Calculated properties

r²SCAN predicts that Sc4TeS2 in Cmcm, orthorhombic has a cell volume per atom of 20 Å3/atom.
G0W0@r2SCAN predicts that Zn3CdS4 in P-43m, cubic has a theoretical direct–fundamental quasiparticle gap difference (G₀W₀, electron–hole interaction neglected) of 0.00 eV.